Computed values

3C-SiC (F-43m), Sn on C's site, neutral, 1e20 defects/cm³ | r2SCAN + T-matrix and Boltzmann transport (remark: this method missed its lab check; may not be converged in the phonon mesh) | LTC at 300 K with the defect modelled solely by its mass difference ΔM: 195 W/m·K | LTC at 300 K with the defect modelled solely by changes in interatomic force constants: 302 W/m·K
gaseous TiH2F⁻, triplet, anion of: fluorodihydridotitanium | ωB97X-D3(BJ) | distance between the central Ti atom and a coordinating H atom: 1.867 Å | distance between Ti and F: 1.876 Å | F–Ti–H angle: 122 deg | θ(H–Ti–H): 115 deg
clean (11-20) surface of GaN, reaction In(CH3)3(g) → In(CH3)2* + CH3* (dissociative adsorption; In(CH3)2 goes to the N atom and CH3 to the Ga atom) at two bonded surface atoms (bare Ga and bare N), 1.14 nm² surface cell | RPBE//r2SCAN+rVV10 (remark: r2SCAN+rVV10 missed its lab check on barriers; a lower path may exist) | transition-state energy relative to the adsorbed state: 0.34 eV | energy of the transition state above the separated reactants: -0.02 eV | reverse reaction barrier: 0.67 eV
amorphous multicomponent oxide with In, Ga and Zn cations in a mole ratio of 5:1:3, Zn atom (bonded to 4 O; 3.53 Å from the defect) at an O vacancy (charge 0; the missing O was bonded to 1 Ga and 2 Zn; nearest metals Ga at 1.6 Å, Zn at 1.7 Å, Zn at 1.8 Å, In at 3.0 Å and Ga at 3.4 Å) | LAK on r2SCAN geometries (remark: such values missed their lab check; a learned potential made the glass) | ⁶⁷Zn C_Q: 41.6 MHz
Ga2O3 in the amorphous state, Ga atom (bonded to 4 O; 3.29 Å from the defect) at an O vacancy holding two H (charge 0; as two H on metals; the missing O was bonded to 4 Ga; nearest metals Ga at 1.8 Å, Ga at 2.1 Å, Ga at 2.2 Å, Ga at 2.3 Å and Ga at 3.2 Å) | LAK on r2SCAN geometries (remark: such values missed their lab check; a learned potential made the glass) | ⁷¹Ga NMR quadrupolar coupling parameter C_Q: 9.0 MHz
surface-bound Ti(CH3C(CH2)CH3)Br3 on Al3Ti(110) with aluminum termination | RPBE//rev-vdW-DF2 (remark: the same calculation in rev-vdW-DF2 missed its lab check; some starts fell apart, so it may be short-lived) | formation energy ΔEf with respect to solid titanium and gaseous HBr, CH4 and H2: -0.29 eV
the reaction IrF6(g) + 3 H2O(g) → Ir(s) + 3/2 O2(g) + 6 HF(g) | RPBE//rev-vdW-DF2 (remark: this method missed its lab check, putting depositions too far uphill) | ZPE-uncorrected reaction energy (electronic energies only): 1.12 eV | Gibbs free energy change at 200 °C for gaseous reactants and products each at 1 bar: -1.40 eV | Gibbs free energy change at 300 °C for gaseous reactants and products each at 1 bar: -1.88 eV | Gibbs free energy change at 400 °C for gaseous reactants and products each at 1 bar: -2.36 eV
the reaction CH3CO* → CH2CO* + H* on Ru(10-15) | harmonic transition-state theory on rev-vdW-DF2 (remark: this method missed its lab check on barriers) | lg(k_fwd/s⁻¹) at 200 °C: 9.5 | lg(k_fwd/s⁻¹) at 300 °C: 10.0 | lg(k_fwd/s⁻¹) at 400 °C: 10.4 | log10 kb (s⁻¹ per site, unit coverages) at 300 °C: 7.2
dissociation step *Si(CH3)(OH) → *SiCH3 + *OH on the (110) facet of Mo | optB88-vdW//rev-vdW-DF2 (remark: the same calculation in rev-vdW-DF2 missed its lab check) | Ea from the adsorbed reactant: 0.19 eV
amorphous Al2O3 with 7.2 OH/nm², full inhibitor layer of butylsilane (bound by SiH3(nBu) + H* → SiC4H11* + H2), 1.11 nm² supercell, coverage of 2.7 molecules/nm² | r2SCAN+rVV10 (remark: one patch of a glass that a learned potential made; sensitive to the site; the slab has a lower form) | energy of the highest occupied electronic state of the slab with respect to the vacuum level: -6.64 eV | LUMO energy of the slab relative to the vacuum level: -2.29 eV
Pca2_1 HfO2 with 12.5 cat.% La clustered on adjacent cation sites and compensating V_O on 3.12% of O sites, Hf28La4O62 supercell, cell shape and volume relaxed to zero stress | HSE (remark: not checked against measurements; the polar phase is strongly distorted) | tr(ε∞)/3: 4.33
gas-phase reaction Ga(NMe2)2(OH) → Ga(NMe2)(OH) + NMe2 | CCSD(T)//PBE0-D3(BJ) (remark: not checked against measurements) | bond dissociation enthalpy at 298 K: 312.0 kJ mol⁻¹
the reaction Ti(N(CH3)2)3(Cp)* → Ti(cyclo[CCHCHCHCH])(N(CH3)2)3* + H* on Si-terminated C49-TiSi2(021) (axes a < c < b) | RPBE//rev-vdW-DF2 (remark: this method puts whole depositions too far uphill) | ΔrE for separately adsorbed species: 0.22 eV
monoclinic HfO2 (P21/c), Mg on Hf's site next to interstitial H, in its lowest form at each charge | HSE (remark: not checked against measurements) | lowest eigenvalue of the elastic dipole tensor in charge state -1, with the Fermi level at the VBM (positive for lattice expansion): -2.8 eV | intermediate principal double-force moment of the defect (elastic dipole, positive = expansive), charge -1, Fermi level at the top of the valence band: -1.1 eV | largest elastic dipole eigenvalue at charge -1, Fermi energy at the valence-band maximum (positive if the lattice expands): 5.5 eV
gas-phase dissociation C3F8 → n-C3F7 + F, parent molecule: octafluoropropane | B2GP-PLYP-D3(BJ)//ωB97X-D3(BJ) (remark: not checked against measurements) | BDE at 0 K: 5.18 eV
NH2/NH-terminated β-Si3N4(0001) (6.0 NH2 nm⁻², 6.0 NH nm⁻²), band of the bend of CH bonded to two C and Hf (the 5th highest in wavenumber of 5 such; 3 modes per cell) at the reacting site after the step N-H* + HfCp(NMe2)3 → N-Hf(C5H5)(NMe2)2* + HNMe2, cell area 1.5 nm² | GGA-PBEsol (remark: not checked against measurements; the product may have lower forms) | IIR per cell (E ⊥ surface): 24 km/mol
gas-phase electron-impact dissociative ionization e + MnCl(CO) → MnCl⁺ + CO + 2e | CCSD(T)//ωB97X-D3(BJ) (remark: not checked against measurements; spin-contaminated) | thermochemical onset at 0 K: 8.27 eV
gaseous BF3(NCMe), name: (acetonitrile)trifluoroboron | binary-encounter-Bethe (BEB) theory on Hartree-Fock orbitals with an ωB97M-V threshold (remark: not checked against measurements; its ionization threshold is unsure) | ionization rate constant Kiz for Maxwellian electrons at Te = 2 eV: 3.4e-17 m³/s | ionization rate constant Kiz for Maxwellian electrons at Te = 3 eV: 5e-16 m³/s | ionization rate constant Kiz for Maxwellian electrons at Te = 5 eV: 5.4e-15 m³/s | ionization rate constant Kiz for Maxwellian electrons at Te = 10 eV: 4.2e-14 m³/s
free-standing TiO2(101) thin film (rutile, P42/mnm, 6 cation layers), double-sided adsorption, 5 HF per side per (2×1) cell of 50 Å² | r2SCAN+rVV10 (remark: not checked against measurements; some molecules are loosely bound and turn easily; sensitive to the arrangement of H) | absolute vacuum-level difference between the two surfaces: 0.00 eV | shift in bulk-based ionization potential from the bare-slab value (averaged over both surfaces): 0.72 eV
W(110) with adsorbed CF4 | detailed balance with unit sticking on r2SCAN+rVV10//rev-vdW-DF2 (remark: the same calculation in rev-vdW-DF2 missed its lab check on binding energies) | base-10 logarithm of the desorption rate constant in s⁻¹ at 200 °C: 12.8 | base-10 logarithm of the desorption rate constant in s⁻¹ at 300 °C: 13.0 | base-10 logarithm of the desorption rate constant in s⁻¹ at 400 °C: 13.1
2H-phase MoS2 (P63/mmc) with 12.5% substitution of Nb for Mo (dopant density 2.3×10²¹ cm⁻³), neutral dopants periodically arranged in the layered bulk, cell fixed to the undoped r2SCAN+rVV10 one, spin-orbit interaction omitted | TASK on r2SCAN+rVV10 geometries (remark: the same calculation in HSE06 missed its lab check) | optical effective mass of the undoped host at the same hole concentration in the rigid-band approximation: 0.937 m_0 | rigid-band unscreened plasma energy of the pristine host at equal hole density: 1.84 eV
amorphous multicomponent oxide with In, Ga and Zn cations in a mole ratio of 4:2:3, O atom (bonded to 2 In and 1 Zn; 2.92 Å from the defect) at an O vacancy holding one H (charge +1; as H on metal; the missing O was bonded to 1 In, 1 Ga and 2 Zn; nearest metals Ga at 1.7 Å, Zn at 2.1 Å, In at 2.5 Å, Zn at 2.8 Å and Zn at 3.5 Å) | r²SCAN (remark: not checked against measurements; a learned potential made the glass; without the cell's charged background, about 0.2 eV higher per unit of positive charge; with the core hole its sign may differ) | initial-state O 1s binding energy relative to the average for oxygen in the defect-free film: -0.11 eV | O 1s binding energy shift in the initial-state approximation, relative to the same atom without the defect: 0.22 eV
ZnInGaO4 (R3m), point defect Pt_{Zn} | HSE | shortest Pt–O bond length, q = +3: 1.89 Å | Pt dopant offset from the lattice site at q = +3: 0.22 Å | shortest Pt–O bond length, q = +2: 1.98 Å | Pt dopant offset from the lattice site at q = +2: 0.19 Å | shortest Pt–O bond length, q = +1: 2.03 Å | Pt dopant offset from the lattice site at q = +1: 0.32 Å
ZrB2 (P6/mmm), AlB2-type phase, under pure shear stress on (0001) along [2-1-10] | RPBE (remark: past the first instability in r2SCAN) | true (Cauchy) shear stress when sheared by 24.5%: 39.0 GPa | true (Cauchy) shear stress when sheared by 28%: 39.5 GPa | true (Cauchy) shear stress when sheared by 31.5%: 38.7 GPa